HISS gives an O vacancy close to the interface between SiO₂ and the underlying Si₃N₄ (z = 0.4 Å into a-SiO₂ (z = 0 at interface 1), bonding neighbors: 2 Si) (remark: one site in one model; one charge is only metastable; the same calculation in HSE06 missed its lab check) an E_t − E_v (+1/0), a-Si₃N₄ of -0.01 eV.
HSE06 predicts that V_O filled by one H in low-density amorphous InGaZnO₄ (mass density 5.53 g/cm³) (local environment 2 In + 1 Ga, mean of 3 sites, E_F at the CB minimum, energy references ½O₂ and ½H₂) (remark: a learned potential made the glass; not checked against measurements) has a ΔE_f (charge +1) of 2.82 eV.
r2SCAN gives a Ga atom (bonded to 4 O; 3.95 Å from the defect) at an O vacancy holding one H (charge +1; as H on metal; the missing O was bonded to 3 Ga; nearest metals Ga at 2.0 Å, Ga at 2.4 Å, Ga at 2.5 Å, Ga at 3.1 Å and Zn at 3.5 Å) in amorphous GaZnO_x (Ga/Zn = 5/1) (remark: not checked against measurements; a learned potential made the glass; without the cell's charged background, about 0.2 eV higher per unit of positive charge; with the core hole its sign may differ) an initial-state Ga 1s core-level binding energy shift relative to the Ga average in the defect-free film of -0.22 eV and an initial-state ΔBE(Ga 1s) vs. the same atom without the defect of -0.04 eV.
r²SCAN+rVV10 predicts that the reaction Si-C + H2 → Si-H + H-C of one molecule with one Si-C bond in CH₂-bridged OSG (SiCOH) with CH₂ at 25% of the bridging sites (modeled as Si₃₂C₁₆O₄₈H₃₂) (a single 1.88 Å bond, picked for its low TS energy, between the attacked Si (bound to 1 O, 3 C) and the leaving C (bound to 2 H, 2 Si, angles to the bond 107°, 108°, 117°)) (remark: barely checked against measurements; the glass is a bond-switching model; other bonds change too; probably about 0.2 eV too low, to judge by coupled cluster on molecules) has an energy of the transition state with respect to the separated reactants (free molecule and glass) of 2.59 eV and an activation energy E_a from the lowest-energy pre-reaction state at the bond of 2.59 eV.
r²SCAN + Boltzmann transport with a constant relaxation time predicts that CaNi₂Si in P6₃/mmc (r²SCAN geometry) (remark: this method missed its lab check on Hall coefficients for a constant mean free path; so anisotropic that a polycrystal's value can lie far from the mean) has an ordinary low-field Hall coefficient R_H for B ∥ a at 295 K (negative for electrons) of -0.924 ×10⁻¹⁰ m³/C, a low-field ordinary R_H (295 K, H ∥ c) of 0.737 ×10⁻¹⁰ m³/C and a low-field ordinary Hall constant at 295 K, averaged over field directions (positive if hole-like) of -0.371 ×10⁻¹⁰ m³/C.
r2SCAN gives the coherent twin on (111) whose composition plane is an anion layer in MgO in Fm3̄m an expansion normal to the fault plane of 0.117 Å.
transition-state theory on r²SCAN+rVV10 predicts that the reaction Hf(NMe2)4 → HfC6H18N3* + C2H6N* (Hf(NMe2)4 = tetrakis(dimethylamido)hafnium) on Mo(110), with half a layer of O in threefold hollows (2×1) (1.12 nm² cell, gas at 10 Pa) (remark: this method missed its lab check on sticking probabilities; no saddle was found; the adsorbed molecule has a nearly broken bond) has a log10 of the forward turnover frequency in s⁻¹ at 250 °C, neglecting the reverse reaction of 4.1.
transition-state theory on rev-vdW-DF2//r²SCAN+rVV10 gives AsH3 adsorbed on amorphous Al2O3 with 7.2 OH per nm² (1.11 nm² cell, gas at 10 Pa) (remark: not checked against measurements; one patch of a glass that a learned potential made; the slab has a lower form) a log10(θ) at adsorption-desorption equilibrium for the intact molecule, 250 °C, reactions ignored of -8.4.
r2SCAN predicts that O-site-doped ZnO (P63mc, [F]/([F]+[O]) = 2.78%, N_F = 1.2×10²¹ cm⁻³) (neutral dopants in a periodic supercell, undoped r2SCAN lattice parameters, without SOC) (remark: not checked against measurements) has a dopant-induced VB edge shift (host-core reference) of -0.019 eV, a retained spectral weight at the valence band maximum (VBM) of 92 %, a F contribution to the valence band maximum of 0.1 %, a ΔE_C on doping (host-core aligned) of -0.080 eV, a remaining spectral weight at the bottom of the conduction band of 99 % and a F contribution to the conduction band minimum of 0.6 %.
HSE06 on r²SCAN+rVV10 geometries gives a freestanding HfO₂ membrane with (010) faces and 5 cation layers, derived from the centrosymmetric Pbcn polymorph (bare slab, Miller indices for a 4.9 × 5.7 × 5.2 Å cell) (remark: not checked against measurements; the k-mesh can miss a band edge) a bulk-referenced electron affinity (average of the two surfaces) of 2.06 eV.
optB88-vdW//rev-vdW-DF2 gives cyclo[C(C)CCHCHCH]* → CCHCHCHCC* on Ru(0001) (remark: the same calculation in rev-vdW-DF2 missed its lab check) a forward activation barrier from the adsorbed reactant of 0.69 eV.
scalar-relativistic LDA predicts that the isolated neutral N–I diatomic system (lowest electronic state found, classical scattering, repulsive part of the potential, vs. center-of-mass energy) (remark: not checked against measurements) has a momentum-transfer cross section at 100 eV of 3.11 Å², a momentum-transfer cross section at 300 eV of 1.80 Å², a momentum-transfer cross section at 1000 eV of 0.861 Å² and a momentum-transfer cross section at 3000 eV of 0.383 Å².
PBE0-D3(BJ)//ωB97X-D3(BJ) predicts that the electron-attachment-induced cleavage of vapor-phase TiOCl into neutral TiO and the atomic chlorine anion (remark: not checked against measurements) has a thermodynamic threshold (T = 0 K) of 1.00 eV.
rev-vdW-DF2 predicts that adsorbed CHCHCHC on Al/Rh-terminated RhAl(110) (remark: this method missed its lab check) has an E_f (vs. CH₄(g), H₂(g)) of 5.27 eV.
transition-state theory with Eckart tunneling on PBE0-D3(BJ)//ωB97X-D3(BJ) predicts that the homogeneous gas-phase protolytic reaction between PtCl₂(CO)₂ and HCOOH producing Pt(HCOO)Cl(CO)₂ and HCl (remark: the same calculation in ωB97M-V missed its lab check on rates) has a log₁₀[k_∞(100 °C)/(cm³ molec⁻¹ s⁻¹)] of -20.4, a log₁₀[k_∞(200 °C)/(cm³ molec⁻¹ s⁻¹)] of -19.3, a log₁₀[k_∞(300 °C)/(cm³ molec⁻¹ s⁻¹)] of -18.5 and a log₁₀[k_∞(400 °C)/(cm³ molec⁻¹ s⁻¹)] of -17.9.
PBEsol + a Boltzmann size-effect model predicts that Cr3Si-type Mo₃Al (orientation-averaged, single crystal, diffuse surface scattering (p = 0)) (remark: not checked against measurements; its bulk resistivity comes from a calculation that missed its lab check) has an electrical resistivity as a 5 nm thin film at 295 K of 33.0 uOhm cm, an electrical resistivity as a 10 nm thin film at 295 K of 25.9 uOhm cm, an electrical resistivity as a 20 nm thin film at 295 K of 22.2 uOhm cm and an electrical resistivity as a 50 nm thin film at 295 K of 20.2 uOhm cm.
PBE0-D3(BJ)//ωB97X-D3(BJ) gives the gas-phase electron-impact dissociative ionization e + ReO(NH₂) → Re(NH₂)⁺ + O + 2e (remark: not checked against measurements) a thermodynamic threshold (T = 0 K) of 13.71 eV.
a collision-limit estimate on CCSD(T)//PBE0-D3(BJ) gives the gas-phase reaction SnMe2F2 → SnMe2F + F (remark: not checked against measurements) a maximum possible log10 k∞ at 200 °C, k∞ in s⁻¹ of -38.6, a maximum possible log10 k∞ at 300 °C, k∞ in s⁻¹ of -28.8 and a maximum possible log10 k∞ at 400 °C, k∞ in s⁻¹ of -22.0.
HISS gives an O dangling bond (backed by one Hf) near the interface of amorphous HfO2 on monolayer MoS2 (2.0 Å into the amorphous HfO2 from interface 1) (remark: one site in one model; a metastable level in HSE06; the same calculation in HSE06 missed its lab check) a Fermi level at the +1/0 charge-state crossover, relative to the monolayer MoS₂ VBM of 1.04 eV and a Fermi level at the 0/-1 charge-state crossover, relative to the monolayer MoS₂ VBM of 1.00 eV.
r²SCAN+rVV10 predicts that the reaction O-Hf(NEt2)3* → O-Hf(NHEt)(NEt2)2* + CH2=CH2 (alkene elimination; following O-H* + Hf(NEt2)4 → O-Hf(NEt2)3* + HNEt2; the grafted Hf is bonded to one O and one OH of the surface) on α-cristobalite SiO2(101) with 4.9 single silanols per nm² (1.63 nm² cell) has a new O-H bond length in the product of 0.96 Å and a new N-H bond length in the product of 1.02 Å.
PBE0-D3(BJ)//ωB97X-D3(BJ) gives the gas-phase dissociative ionization e⁻ + SiCpH3 → SiCpH2 + H⁺ + 2 e⁻ (remark: not checked against measurements) a thermodynamic threshold (T = 0 K) of 17.31 eV.
r²SCAN+rVV10 predicts that a short-circuited Pt(111)/wurtzite Al₀.₆₇Sc₀.₃₃N(0001)/Pt(111) capacitor (8 cation planes thick, ordered alloy with zigzag chains of the rarer cation, fcc Pt strained to fit the film, abrupt single-domain model, with Al in place of all the outermost cations at its top interface, polarized away from the top interface, at the interface that the polarization points away from) (remark: not checked against measurements) has a film–electrode spacing, measured from the outermost cations to the first electrode plane of 2.51 Å, a buckling of the interfacial electrode plane of 0.36 Å, a Bader charge per unit area of the electrode half nearer the interface of 0.18 e/nm², an average Bader charge of the film's outermost N atoms of -1.92 e and a signed distance from the film's outermost cation plane to its outermost nitrogen atom (outward positive) of 0.44 Å.
r2SCAN predicts that N bound to the Al vacancy in IrAl in Pm3̄m (remark: not checked against measurements; the real crystal is probably full of vacancies, unlike this ideal one) has a log₁₀ c_v for 50% N trapping at 100 °C (c_v in vacancies per host atom) of -2.5, a log₁₀ c_v for 50% N trapping at 400 °C (c_v in vacancies per host atom) of -1.5 and a log₁₀ c_v for 50% N trapping at 800 °C (c_v in vacancies per host atom) of -1.0.
ωB97M-V//ωB97X-D3(BJ) predicts that the gas-phase dissociative ionization e⁻ + HfH(iPr)3 → Hf(iPr)3⁺ (rearranged) + H + 2 e⁻ (remark: not checked against measurements) has a thermodynamic threshold (T = 0 K) of 8.53 eV.